{"formula": "Mo(110)-(2×1)-O (θ = 1/2, 3-fold hollow sites)", "case": "surface Mo atom (bonded to O and 10 Mo, and to C of the adsorbate; 1.1 Å below the adsorbate-free surface's top heavy atom; one of 2 alike) beside intact adsorbed hexafluorobutadiene, coverage 0.89 per nm²", "xc": "r2SCAN ΔSCF on r2SCAN+rVV10 geometries", "remark": "its lab check passed, but had no case like this; a bond of the surface opens", "EB(Mo 3d5/2) (EF = 0, calibrated to one experimental line) [eV]": 227.97, "Mo 3d5/2 CLS relative to the substrate component [eV]": 0.07, "initial-state contribution to the substrate-referenced molybdenum 3d5/2 binding-energy shift [eV]": 0.17, "final-state relaxation term in BE(Mo 3d5/2) − BE(substrate Mo 3d5/2) [eV]": -0.10}
{"formula": "α-cristobalite SiO2(101) with 4.9 Q³ silanols/nm²", "case": "Mo atom (in Cl4HMoO; bonded to O and 4 Cl, and to O of the surface) of the adsorbed product of the step O-H* + MoOCl4 → O-MoCl4(OH)*, coverage 0.61 per nm²", "xc": "PBEsol ΔSCF on r2SCAN+rVV10 geometries", "remark": "its lab check passed, but had no case like this; its calibration, in a metal, may not carry over; the product may have lower forms; less sure, as electrons probably drifted into a level that the hole pulls down; functionals disagree widely; less sure for a transition metal in a compound", "BE(Mo 3d5/2) relative to E_vac of the surface prior to adsorption (single-line experimental calibration) [eV]": 238.69}